Q: What does DFT (PBEsol) give for CaF2-type CoSi2 (under biaxial strain of -0.75% in the (001) plane)?
A: The average DOS within approximately ±0.2 eV of the Fermi level is 0.337 states/eV per atom, the avg. Fermi velocity vF is 7.530 10⁵ m/s and the E(ε) − E(0) is 0.838 meV per atom.

Q: What does AM05 give for Ge3Si2C in No. 156?
A: The average DOS within approximately ±0.2 eV of the Fermi level is 0.088 states/eV per atom.

Q: What does DFT (PBE) give for Ta2NbSi6 in No. 21?
A: The average DOS within approximately ±0.2 eV of the Fermi level is 0.346 states/eV per atom.

Q: What does PW91 give for Sr2NbSnO6 in No. 123?
A: The average DOS within approximately ±0.2 eV of the Fermi level is 0.224 states/eV per atom, the VRH shear modulus G is 73.43 GPa, the aggregate Young's modulus Y (VRH) is 181.2 GPa, the second-order elastic constant C11 is 253.8 GPa, the second-order elastic constant C12 is 38.54 GPa and the second-order elastic constant C13 is 49.04 GPa.

Q: What does DFT-LDA give for ScBN2 in No. 187?
A: The average DOS within approximately ±0.2 eV of the Fermi level is 0.432 states/eV per atom and the avg. Fermi velocity vF is 1.765 10⁵ m/s.

Q: What does RPBE give for Ti2MoCu3 in No. 156 (15 GPa)?
A: The average DOS within approximately ±0.2 eV of the Fermi level is 0.895 states/eV per atom.

Task: estimate the DFT (PBE) result for Sr2RuBiO6 in No. 123 (at the lattice parameters of Sr2RuNbO6).
Answer: average DOS within approximately ±0.2 eV of the Fermi level 0.303 states/eV per atom and highest spin magnetic moment among all atomic sites 1.218 Bohr magnetons

Q: What does DFT-LDA give for Ti2WGe6 in No. 21 (under biaxial strain of +3% in the (001) plane)?
A: The average DOS within approximately ±0.2 eV of the Fermi level is 0.337 states/eV per atom.

Task: estimate the DFT (PBEsol) result for PtAgCuAl in F-43m (on the lattice of NiAgCuAl).
Answer: average DOS within approximately ±0.2 eV of the Fermi level 0.289 states/eV per atom and avg. Fermi velocity vF 11.36 10⁵ m/s

Q: What does DFT (PBE) give for LaFeSi in No. 129 (10 GPa)?
A: The average DOS within approximately ±0.2 eV of the Fermi level is 0.817 states/eV per atom.

Q: What does WC give for Ta4VN5 in No. 187 (under biaxial strain of -1.6% in the (0001) plane)?
A: The average DOS within approximately ±0.2 eV of the Fermi level is 0.058 states/eV per atom.

Q: What does DFT (PBEsol) give for ZrVMn in Imma?
A: The average DOS within approximately ±0.2 eV of the Fermi level is 0.828 states/eV per atom.

Q: What does DFT (PBE) give for ordered Si0.5Ge0.125Sn0.375 in No. 8 (+2.4% biaxial strain parallel to (001), zero out-of-plane strain)?
A: The average DOS within approximately ±0.2 eV of the Fermi level is 0.038 states/eV per atom, the E(ε) − E(0) is 11.80 meV per atom and the average of the two in-plane principal stresses (tension taken as positive) is 2.880 GPa.

Task: estimate the PW91 result for RuPd2NiGe2 in No. 115.
Answer: average DOS within approximately ±0.2 eV of the Fermi level 0.755 states/eV per atom

Task: estimate the r2SCAN meta-GGA result for MoP in Pnma.
Answer: average DOS within approximately ±0.2 eV of the Fermi level 0.461 states/eV per atom

Task: estimate the DFT (PBE) result for Fe2Co2Ni in No. 160 (under biaxial strain of -3% in the (0001) plane).
Answer: average DOS within approximately ±0.2 eV of the Fermi level 1.050 states/eV per atom, spin polarization near the Fermi level -31.37 %, highest spin magnetic moment among all atomic sites 2.355 Bohr magnetons, E(ε) − E(0) 28.78 meV per atom and average of the two in-plane principal stresses (tension taken as positive) -13.69 GPa

Q: What does DFT (PBEsol) give for A15 Nb3Au?
A: The average DOS within approximately ±0.2 eV of the Fermi level is 1.431 states/eV per atom.

Q: What does r2SCAN meta-GGA give for PtSn4 in Ccce (-1.2% biaxial strain in the (001) plane)?
A: The average DOS within approximately ±0.2 eV of the Fermi level is 0.294 states/eV per atom, the E(ε) − E(0) is 3.116 meV per atom and the average of the two in-plane principal stresses (tension taken as positive) is -1.669 GPa.

Q: What does optB88-vdW give for Sc2CoRuO6 in C2/m?
A: The average DOS within approximately ±0.2 eV of the Fermi level is 0.425 states/eV per atom, the spin polarization near the Fermi level is -90.38 % and the highest spin magnetic moment among all atomic sites is 1.351 Bohr magnetons.

Q: What does DFT (PBE) give for AuPbO2 in No. 194?
A: The average DOS within approximately ±0.2 eV of the Fermi level is 0.363 states/eV per atom.

Q: What does DFT (PBEsol) give for Bi2RuAlO6 in No. 225?
A: The average DOS within approximately ±0.2 eV of the Fermi level is 0.439 states/eV per atom and the spin polarization near the Fermi level is -17.34 %.

Task: estimate the optB88-vdW result for fluorite-type AuGa2.
Answer: average DOS within approximately ±0.2 eV of the Fermi level 0.334 states/eV per atom, avg. Fermi velocity vF 11.08 10⁵ m/s, VRH shear modulus G 14.46 GPa, aggregate Young's modulus Y (VRH) 40.46 GPa, second-order elastic constant C11 79.76 GPa and second-order elastic constant C12 60.04 GPa

Task: estimate the DFT (PBE) result for LiRhF6 in R-3.
Answer: average DOS within approximately ±0.2 eV of the Fermi level 0.769 states/eV per atom, spin polarization near the Fermi level -99.96 % and highest spin magnetic moment among all atomic sites 1.156 Bohr magnetons

Task: estimate the DFT (PBE) result for TaVCSi in R3m (+0.75% biaxial strain in the (0001) plane).
Answer: average DOS within approximately ±0.2 eV of the Fermi level 0.888 states/eV per atom, avg. Fermi velocity vF 3.525 10⁵ m/s, E(ε) − E(0) 0.890 meV per atom and average of the two in-plane principal stresses (tension taken as positive) 1.714 GPa